Cl6CsI (space group No. 148), -3% (0001) biaxial strain | HSE06 hybrid DFT | strong-absorption onset (α = 10 μm⁻¹): 3.347 eV | spectral reflectance at 589 nm: 13.97 % | refractive index at 589 nm: 2.193 | extinction coefficient at 589 nm: 0.000 | refractive index at 193 nm: 0.449 | extinction coefficient at 193 nm: 1.785
HfIrLiSi (space group No. 216) | DFT (PBEsol) | conduction-band effective mass: 0.48 mₑ
AuBa6Zn (space group No. 139) | PET-MAD-S 1.6 (machine-learned potential) | formation energy from the elements: -0.25 eV/atom
AlBSb2 (space group No. 160), +1.5% (10-10) biaxial strain | r2SCAN meta-GGA | density of electronic states g(E) within roughly 0.2 eV on either side of the Fermi level: 0.023 states/eV per atom | E_strain: 5.161 meV/atom | mean biaxial stress (tension positive): 2.295 GPa
AgAuZn2 (space group No. 225) | WC | density of electronic states g(E) within roughly 0.2 eV on either side of the Fermi level: 0.240 states/eV per atom | average band velocity magnitude at EF: 14.21 10⁵ m/s
Cd2Mg4S5Se (space group No. 156), +1.5% [11-20]/[0001] shear strain | r2SCAN meta-GGA | calculated lowest direct band-gap energy E_dir: 1.789 eV
C10H12As2 (space group P-1) | r²SCAN+D3(BJ) (remark: without LO-TO splitting) | top zone-centre optical mode: 3176 cm-1
CoGa2O6 (space group Pnnm), spins ferromagnetic | HSEsol | total magnetic moment per atom: 0.33 μB/atom